Simulation summary

An O atom (bonded to 2 In, 1 Ga and 1 Zn; 2.91 Å from the defect) at interstitial H (charge -1; as H on metal; nearest metals Zn at 1.7 Å, In at 2.1 Å, Zn at 2.9 Å, Ga at 3.0 Å and In at 3.2 Å) in amorphous-phase InGaZnO<sub>4</sub> was studied in LAK on r2SCAN geometries (remark: such values missed their lab check; a learned potential made the glass; usually not the lowest form at this charge; includes a lasting rearrangement of the glass), where its C_Q(¹⁷O) equals -1.22 MHz.